## isolated neutral B–In diatomic system, lowest electronic state found, spin-unrestricted
scalar-relativistic r2SCAN results
net number of unpaired spins at a separation of 1.5 Å: 2
net number of unpaired spins at a separation of 1.6 Å: 2
net number of unpaired spins at a separation of 1.8 Å: 2
net number of unpaired spins at a separation of 2 Å: 2

## an isolated pair of neutral Cr and Rb atoms, lowest electronic state found, relative to the separate atoms
scalar-relativistic r2SCAN results
remark: not checked against measurements
two-body interaction energy at 1.2 Å separation: 53.15 eV
two-body interaction energy at 1.3 Å separation: 35.89 eV
two-body interaction energy at 1.4 Å separation: 24.41 eV
two-body interaction energy at 1.5 Å separation: 16.77 eV
two-body interaction energy at 1.6 Å separation: 11.40 eV
two-body interaction energy at 1.8 Å separation: 5.422 eV

## amorphous Al2O3 surface bearing 7.2 OH groups per nm², reaction [C2H3O2]* + AlMe2(OiPr) → Me* + [C2H3O2]AlMe(OiPr)* (AlMe2(OiPr) = isopropoxodimethylaluminium) at a full inhibitor layer of acetic acid (bound by AcOH + OH* → C2H3O2* + H2O; 5.4 per nm²), 1.11 nm² cell, gas at 10 Pa
transition-state theory on HSE06-D3(BJ)//r2SCAN+rVV10 results
remark: not checked against measurements; one patch of a glass that a learned potential made; the reference layer relaxed to a lower form; the slab has a lower form; with estimated vibrations
log10[k(250 °C)/s⁻¹] for the adsorbed precursor state reacting: -9.0

## bare RuAl(110), C atom (in C10H9Ru; bonded to H and 2 C, and to Ru of the surface) of reacted RuCp2 (split into C10H9Ru (on Al and Ru) and H (on Ru)), coverage 1.00 per nm²
PBEsol ΔSCF on r2SCAN+rVV10 geometries results
remark: not checked against measurements; other products may be lower
chemical shift of the carbon 1s binding energy relative to C with one H, 2 C and one Ru as neighbours in ruthenocene vapour, with the surface's pre-adsorption work function added: -1.40 eV

## TaP (I41md), free-standing 0.5 nm thick (100) film, 3 atomic layers
r²SCAN results
remark: magnetic here, unlike the bulk, perhaps spuriously
optimized spacing between layers 1 and 2, counted from the top surface: 1.623 Å
optimized spacing between layers 2 and 3, counted from the top surface: 1.623 Å

## monoclinic ZrO2 (P21/c), C on O's site next to interstitial H, charge +1, at a 3-fold site of O, C1 symmetry, atom: the defect's H, with 1 C and 1 Zr as neighbours
r²SCAN results
bond angle θ(C-H-Zr): 103 deg

## reaction Rh(acac)3* → Rh(CH3C(O)CC(CH3)O)(acac)2* + H* on Al/Rh-terminated RhAl(110), acac: acetylacetonate
rev-vdW-DF2 results
remark: this method missed its lab check
forward activation barrier from the adsorbed reactant: 0.85 eV
transition-state energy referenced to the vapor-phase reactant: -0.23 eV

## CH3CH adsorbed on Al-terminated γ-TiAl(110)
RPBE//rev-vdW-DF2 results
remark: the same calculation in rev-vdW-DF2 missed its lab check
formation energy relative to CH4(g) and H2(g): 2.09 eV

## α-cristobalite SiO2(101) surface with 4.9 NH2 groups per nm², N atom (in C9H24HfN3; bonded to 2 C and Hf; one of 2 alike) of the adsorbed product of the step N-H* + Hf(NEtMe)4 → N-Hf(NEtMe)3* + HNEtMe, coverage 0.61 per nm²
PBEsol ΔSCF on r2SCAN+rVV10 geometries results
remark: its lab check passed, but had no case like this; one of several forms of this termination; the surface is metastable, as it has a lower form; the product may have lower forms
EB(N 1s) (adsorbate-free surface E_vac = 0, calibrated to one experimental line): 401.87 eV

## a-InGaZnO (In:Ga:Zn = 1:3:2), H atom (neighbours Zn at 1.78 Å (which has 4 O), In at 1.91 Å (5 O); nearest O at 2.45 and 2.58 Å) at interstitial H (charge -1; as H on metal; nearest metals Zn at 1.8 Å, In at 1.9 Å, Ga at 2.7 Å, In at 3.2 Å and Ga at 3.2 Å)
r²SCAN results
remark: such values missed their lab check, which had only other elements; a learned potential made the glass; usually not the lowest form at this charge
²H quadrupole coupling constant C_Q: 0.035 MHz
quadrupole asymmetry parameter η: 0.69

## wurtzite AlN with Be on 4.17% of the cation sites and O on 4.17% of the anion sites, stress-free, one quasi-random Al46Be2N46O2 cell
r2SCAN+rVV10 results
effective coordination number of aluminum: 4.0
mean bond length around Al: 1.884 Å
effective coordination number of beryllium: 3.0
mean bond length around Be: 1.717 Å
effective coordination number of nitrogen: 4.0
mean bond length around N: 1.878 Å

## bare Mo(110), surface Mo atom (bonded to 10 Mo, and to Hf of the adsorbate; 0.1 Å below the adsorbate-free surface's top heavy atom) beside intact adsorbed HfF4, coverage 0.89 per nm²
PBEsol ΔSCF on r2SCAN+rVV10 geometries results
remark: its lab check passed, but had no case like this
Mo 3d5/2 binding energy (referenced to the Fermi level, calibrated to one measured line): 227.40 eV
ΔBE(Mo 3d5/2) vs. the substrate peak: -0.49 eV

## amorphous In-Ga-Zn oxide (In:Ga:Zn = 3:1:2), O atom (bonded to 1 In, 1 Ga and 1 Zn; 3.70 Å from the defect) at an O vacancy holding one H (charge -1; as H on metal; the missing O was bonded to 4 In; nearest metals In at 1.9 Å, In at 2.0 Å, In at 2.3 Å, In at 2.3 Å and Ga at 3.5 Å)
HSE06 on r2SCAN geometries results
remark: such values missed their lab check; a learned potential made the glass; metals trap two of the electrons, and in HSE06 such forms are almost never as stable as charge +1
C_Q(¹⁷O): 4.01 MHz

## NH2/NH-terminated amorphous Si3N4 (4.3 NH2/nm², 4.3 NH/nm²), reaction N-H* + BuCCH → N-(BuCCH·H)* (BuCCH = 1-hexyne), 1.16 nm² cell, gas at 10 Pa
transition-state theory on optB88-vdW//r2SCAN+rVV10 results
remark: r2SCAN+rVV10 missed its lab check on sticking probabilities; its edge-sharing tetrahedra may be unusually reactive; one patch of a glass that a learned potential made; the slab has a lower form; with estimated vibrations
Ea(from adsorbed state, 250 °C) in the Arrhenius rate law: 1.70 eV
log10[k(250 °C)/s⁻¹] for the adsorbed precursor state reacting: -4.9
log10(k_rev/s⁻¹) at 250 °C: -13.7
log10 of the reaction probability per impingement at T = 250 °C: -14.7

## product adduct in the gas-phase ligand-exchange reaction of Nb(CH3O)5 with Si2H6 to give NbH(CH3O)4 and CH3OSiH2SiH3, singlet
ωB97X-D3(BJ) results
length of the Nb–O bond that is cleaved in the reaction: 2.27 Å
Mayer bond order of the Nb–O bond broken in the reaction: 0.24
length of the Si–H bond that is cleaved in the reaction: 4.12 Å
Mayer bond order of the Si–H bond broken in the reaction: 0.00
r_Nb–H (bond formed during the reaction): 1.76 Å
Nb-H Mayer bond order (bond formed by the reaction): 0.94

## gallium-doped Si3Ge (P-4m2) with [Ga_Si] = 1.5×10²¹ cm⁻³ (4.17% of that sublattice), ordered alloy, periodic array of neutral dopants, site beside 2 Si and 2 Ge, at the undoped r2SCAN lattice, site symmetry mm2, no spin-orbit coupling
LAK on r2SCAN geometries results
remark: not checked against measurements; another form is close in energy, and other methods may prefer it
band velocity at the Fermi surface normalized to the undoped band's (corrected for the dopant array's band folding): 1.01
Fermi-surface spectral weight of the unfolded band: 78 %
Ga character of the band at the Fermi surface: 9.5 %
pre-doping band weight on the replaced atom at EF: 2.8 %

## Ga-Zn-O in the amorphous phase (Ga:Zn at. ratio 1:2), Ga atom (neighbours O at 1.84, 1.87 and 1.93 Å; H at 1.55 Å; nearest metal Zn at 3.15 Å; 1.55 Å from the defect) at an O vacancy holding one H (charge -1; as H on metal; the missing O was bonded to 2 Ga and 2 Zn; nearest metals Ga at 1.8 Å, Zn at 2.6 Å, Zn at 2.8 Å, Zn at 3.3 Å and Zn at 3.4 Å)
LAK on r2SCAN geometries results
remark: such values missed their lab check; a learned potential made the glass; metals trap two of the electrons, and in HSE06 such forms are almost never as stable as charge +1; includes a lasting rearrangement of the glass
C_Q (e²qQ/h) of ⁷¹Ga: -27.9 MHz
quadrupole asymmetry parameter η: 0.42

## SiCO glass without hydrogen (carbon content 9 at.%, represented by Si42C10O64), one NO molecule, at one cell's lowest site, centred 2.91 Å from the nearest atom of the undisturbed glass, closest contact N to O 2.97 Å
rev-vdW-DF2 on r2SCAN+rVV10 geometries results
remark: not checked against measurements; the glass is a bond-switching model; the search can miss sites where the gas takes an electron or reacts
ΔE_sol (free gas → dissolved state, negative if exothermic): -0.35 eV

## dangling-bond center Ga2In≡As• with added F near the interface of Al2O3-capped In0.5Ga0.5As(110), 1.0 Å into the In0.5Ga0.5As from interface 2, the lower (110) face of In0.5Ga0.5As against Al2O3
HSE results
remark: one site in one model; the passivant also bonds to other atoms
net spin moment, q = 0: 0.00 μ_B
nearest-neighbor distance of the F atom, to As, charge state 0: 1.889 Å
IAO atomic charge of F for the defect in charge state 0: -0.44 e

## GaMe3 adsorbed on hydroxylated wurtzite ZnO(10-10), with 3.0 terminal OH, 3.0 bridging OH and 3.0 H2O per nm², coverage 0.75 per nm², intact
ωB97M-V//r2SCAN+rVV10 results
remark: not checked against measurements; a bond of the surface opens
binding energy to the surface (negative if bound): -1.02 eV

## monoclinic HfO2 (P2_1/c), La on the Hf site neighboring H in an interstitial position, charge -1, spin 1/2, about C1 symmetry, nucleus: Hf with 7 O at 2.04 to 2.24 Å, 5.64 Å from the atom with the most spin
DD-PBE0 on HSE06 geometries results
remark: this charge is never the stable one
net unpaired spin inside the atomic Voronoi polyhedron: 0.008 electrons

## the gas-phase protolysis Ir(acac)(cod) + N2H4 → Ir(NH2NH)(cod) + Hacac, Hacac: acetylacetone (enol), acac: acetylacetonate, cod: 1,5-cyclooctadiene
transition-state theory with Eckart tunneling on PBE0-D3(BJ)//ωB97X-D3(BJ) results
remark: the same calculation in ωB97M-V missed its lab check on rates
log₁₀ of the second-order rate constant (cm³ molecule⁻¹ s⁻¹) in the infinite-pressure limit at 100 °C: -24.4
log₁₀ of the second-order rate constant (cm³ molecule⁻¹ s⁻¹) in the infinite-pressure limit at 200 °C: -22.3
log₁₀ of the second-order rate constant (cm³ molecule⁻¹ s⁻¹) in the infinite-pressure limit at 300 °C: -20.9
log₁₀ of the second-order rate constant (cm³ molecule⁻¹ s⁻¹) in the infinite-pressure limit at 400 °C: -19.9

## a-InGaZnO (In:Ga:Zn = 1:4:1), Ga atom (bonded to 4 O; 3.18 Å from the defect) at interstitial H (charge -1; as a hydroxyl; nearest metals Ga at 2.4 Å, Zn at 2.6 Å, In at 2.8 Å, In at 2.9 Å and Ga at 3.2 Å)
LAK on r2SCAN geometries results
remark: such values missed their lab check; a learned potential made the glass; metals trap two of the electrons, and in HSE06 such forms are almost never as stable as charge +1; the sign means little, as η is near 1
C_Q (e²qQ/h) of ⁷¹Ga: 12.3 MHz

## anatase-type TiO2 doped with 2 Ti-site Ga and 2 O-site Cl per 8 formula units, lowest arrangement found, stress-free, space group P21, the ideal anatase cell's axes a ≤ b
PBEsol on r2SCAN+rVV10 geometries results
remark: this method missed its lab check; the anatase cell is probably only metastable
optical relative permittivity parallel to a: 5.67
relative permittivity at optical frequencies for E ∥ b: 5.67
ε∞ (E ∥ c): 5.11

## gaseous FeCl2(CO)⁻, quartet, anion of: carbonyldichloroiron
ωB97X-D3(BJ) results
Hirshfeld partial charge on iron: 0.14 e
net charge on each Cl atom from Hirshfeld population analysis: -0.46 e
Hirshfeld charge on the CO ligand: -0.23 e
Hirshfeld spin density on Fe: 3.10
Hirshfeld ρs per Cl atom: 0.08
carbonyl ligand Hirshfeld spin population: -0.27

## rutile-type TiO2 with 1 C substituted for Ti per 8 formula units, stress-free, space group Cm, the ideal rutile cell's axes a ≤ b, single domain at 0 K and fixed strain
DFT-LDA results
remark: the same calculation in r2SCAN+rVV10 missed its lab check; the cell is polar, so this may be a frozen ferroelectric's response; undoped rutile TiO2 comes out much too soft
smallest principal component of the static permittivity tensor: 51.9
second-largest principal static dielectric constant: 72.0
largest principal zero-frequency dielectric constant: 87.6

## cleavage of the Ge–O bond of GeH3-OH by F⁻ in water, 3 further explicit waters, etchant at 1 mol/L, associative path
ωB97M-V/SMD//B3LYP-D4 results
remark: this method missed its lab check; the change with temperature is unreliable; rough, as its top isn't a saddle
Gibbs free energy of activation ΔG‡ at 80 °C for the greatest climb from the reactants or any previously reached minimum: 94.0 kJ/mol
per-bond log10 TST rate (rate in s⁻¹) for 1 M etchant at T = 80 °C: -1.0

## aqueous half-reaction [Cr(H2O)6]³⁺ + e⁻ ⇌ [Cr(H2O)6]²⁺
ωB97M-V/SMD//B3LYP-D4 with no outer waters and a literature proton hydration energy results
remark: this method missed its lab check; the method's mean absolute error on like measurements is 0.49 V
standard electrode potential relative to the standard hydrogen electrode (SHE): 0.56 V

## zinc-blende Ge0.5Si0.5, P in an interstitial position
DD-RSH-CAM results
remark: a lower state may be missing; a charge may not be stable; this method missed its lab check on levels
ZPL of the conduction-band-to-defect transition (initial charge state +1): 0.53 eV
Franck-Condon shift dFC for capture of an electron by a center of charge +1: 0.47 eV
⟨ħω⟩ (e⁻ capture, initial q = +1): 17 meV
HR factor S, lower limit (e⁻ capture, charge state +1): 28.5
classical barrier for nonradiative electron capture in the +1 charge state: 0.00 eV

## Cl substituting for Si at the coincidence interface of B20 CoSi(001) with bcc Ta(110), one solute atom per 1.15 nm², matched at 6:15 surface cells, rotated by 1°, Ta strained by 2.7% and -3.2%
RPBE results
remark: not checked against measurements; an idealized interface, with no sites tried inside the Ta; the interface was relaxed in a higher electronic state
solute segregation energy to the energetically preferred site from a substitutional site in bulk CoSi (negative if bound): -2.28 eV

## H/Si(001)-(2×1) (fully covered apart from the reacting sites), band of the Si-H stretch of SiH2 bonded to two Si (the lower in wavenumber of 2 such; one mode per cell) at the reacting site before the step Cl* + H* → HCl(g) (with both atoms from the first of two neighbouring top atoms that aren't dimerised (SiH-Cl and SiH-H); each site atom also has an outer H), 2.4 nm² cell
GGA-PBEsol results
⟨d⟩ of the stretching bonds: 1.508 Å

## the aqueous cleavage of the Ge-O bond of Ge(OH)3-OGe(OH)3 (a cluster model of GeO2) by H2PO4⁻, 3 further explicit waters, etchant at 1 mol/L, associative path
LC-ωPBE-D3(BJ)/SMD//B3LYP-D4 results
remark: this method missed its lab check
free energy of the pre-reaction complex with respect to the isolated reactants at 25 °C: -13.3 kJ/mol
ΔG of TS1 for Ge-O bond formation at 25 °C with respect to the separate reactants: 7.0 kJ/mol
relative Gibbs energy of intermediate 1 (adduct, 25 °C, separated reactants = 0): -6.7 kJ/mol
TS2 free energy referenced to the free reactants (H-transfer step, T = 25 °C): 24.7 kJ/mol
Gibbs free energy of the second intermediate (adduct) relative to the separated reactants at 25 °C: 19.8 kJ/mol
relative free energy of the product complex (PC) at 25 °C, with the sum of the isolated reactants set to zero: -4.3 kJ/mol